Within r²SCAN+rVV10, cation–anion codoped Pca2₁ HfO2 (La on 6.25% of cation sites, H on 3.12% of anion sites) (zero pressure, one Hf30La2O62H2 SQS) is found to have a theoretical density of 10.200 g/cm³ and an effective polar optical phonon frequency of 311 cm⁻¹. the gas-phase ligand exchange RhCl3 + GeH4 → RhHCl2 + GeH3Cl was studied in transition-state theory with Eckart tunneling on ωB97M-V//ωB97X-D3(BJ) (remark: not checked against measurements; in ωB97M-V at 300 °C it's limited by collisions, so only an upper bound; a ground state's spin is unsure; needs a change of spin, so may be far slower; another path, which needs no crossing of spins, may set the rate; overstated, as the saddle lies below the reactants), where its log_10 Pr (reaction probability per collision, triplet path, HPL, 100 °C) equals 0.0, its log_10 Pr (reaction probability per collision, triplet path, HPL, 200 °C) equals 0.0, its log_10 Pr (reaction probability per collision, triplet path, HPL, 300 °C) equals -0.2 and its log_10 Pr (reaction probability per collision, triplet path, HPL, 400 °C) equals -0.4. Within B3LYP-D4/C-PCM, the first transition state in the aqueous cleavage of the Ge-O bond of Ge(OH)3-OSiH3 (a cluster model of SiGe's oxide) by HF (4 further explicit waters, etchant at 1 mol/L, associative path; at this point: Ge-F forms) is found to have a Ge–O_LG distance (LG: leaving group) of 1.772 Å, an imaginary frequency magnitude of 76 cm⁻¹, an incipient Ge–F bond length of 2.616 Å and an angle θ between the incipient bond and the bond to the leaving group (LG) of 173 deg. The point defect Sr_Hf in ZrHfO4 (Pc) (polar orthorhombic phase, Hf and Zr in alternate (001) planes, charge -1, spin 1/2, about C1 symmetry, nucleus: O with 1 Hf at 2.08 Å, 1 O at 2.08 Å, 1 Zr at 2.10 Å and 1 Sr at 2.34 Å, with the most spin) was studied in r²SCAN on HSE06 geometries (remark: this charge is never the stable one), where its ¹⁷O NQCC equals -9.05 MHz and its ∫(ρ↑ − ρ↓) dV over the atom's Voronoi cell equals 0.560 electrons. Within r²SCAN molecular dynamics, the recoil ejection of Cl from the surface of monoclinic ZrO2(-111), initially bare, with O replaced by 2 Cl at 0.8 per nm² (Cl atom 0.16 Å below the topmost atom, with 2 Cl-Zr bonds to the surface, recoil along the outward surface normal, 1.33 nm² cell, 0 K) (remark: not checked against measurements; it probably comes clear as an ion, and the cost of making it neutral is counted) is found to have an Eth for recoil ejection of 6.19 eV and a threshold recoil energy divided by the unrelaxed removal energy of 1.13. A Zn atom (bonded to 4 O; 2.74 Å from the defect) at interstitial H (charge +1; as a hydroxyl; nearest metals Zn at 2.4 Å, Zn at 2.4 Å, Zn at 2.5 Å, In at 2.7 Å and Zn at 2.7 Å) in amorphous In-Zn-O with In:Zn = 1:5 was studied in r2SCAN (remark: such values missed their lab check; a learned potential made the glass), where its ⁶⁷Zn C_Q equals 12.7 MHz and its EFG asymmetry parameter η equals 0.53. The reaction Pd(hfac)* + Cl* + Hhfac(g) → Pd(hfac)2* + HCl(g) at a top Pd atom (originally bonded to 4 Cl) on α-PdCl2(110) slab (1.55 nm² supercell) was studied in r²SCAN+rVV10 (remark: not checked against measurements; a state may be metastable), where its ΔE of ligand uptake equals 0.63 eV. zinc blende AlN with P on 4.17% of the anion sites (relaxed lattice, Al48P2N46 simulation cell) was studied in r²SCAN+rVV10 (remark: not checked against measurements), where its energy relative to the wurtzite phase equals 53.0 meV per formula unit. Within r²SCAN+rVV10, a free-standing HfO2 slab (parent phase: cubic Fm-3m, orientation: (111), cation layers: 5) (2 O per face in a 44 Å² surface unit cell, each replaced with 2 F) (remark: not checked against measurements; the film left that phase as it relaxed, and what it became depends on the search) is found to have a mean surface M–(μ_4-O) bond distance of 2.23 Å and an average q_Bader of surface O bound to 4 cations of -1.35 e. A C atom (in C6H10; bonded to 2 C, and to C of the surface) of reacted 3-hexyne (turned into C7H13 (with CH3 from the slab, on Si)) on amorphous SiO2 with 2.1 OSiMe3 and 2.1 OH per nm² (coverage 0.69 per nm²) was studied in r²SCAN+rVV10 (remark: one small patch, and a learned potential made the glass; the surface is metastable, as it has a lower form; other products may be lower), where its minimum C–C bond length equals 1.35 Å, its length of the longest carbon–carbon bond equals 1.51 Å, its carbon–carbon bond length to the surface equals 1.50 Å and its height z (z = 0 at the top heavy atom of the adsorbate-free surface) equals -0.4 Å. polar orthorhombic (Pca21) Hf0.5Zr0.5O2 with Ti on 12.5% of the cation sites (-2% biaxial strain relative to the polar phase's (111) plane, lowest-energy orientation for this phase, one Hf14Zr14Ti4O64 SQS cell) was studied in HSE06 on r²SCAN+rVV10 geometries (remark: not checked against measurements), where its theoretical Eg (counting any defect levels) equals 4.7 eV. antipolar orthorhombic (Pbca) HfO2 with Nd on 6.25% of the cation sites and compensating vacancies on 1.56% of the O sites (clamped to the polar phase's (001) plane at -2% biaxial strain, in its own lowest orientation, one quasi-random Hf30Nd2O63 cell) was studied in r2SCAN (remark: not checked against measurements; 4f levels left out), where its theoretical Eg (counting any defect levels) equals 4.1 eV.